compound & system & functional & remark & quadrupole coupling C_Q of ¹⁷O [MHz] \\
\hline
amorphous InGaZnO$_{4}$ generated with a cooling rate of 270 K/ps & O atom (bonded to 2 In and 1 Zn at 2.05 to 2.14 Å), no defects, quench #4 & r²SCAN with semicore states & such values missed their lab check; a learned potential made the glass & 4.67 \\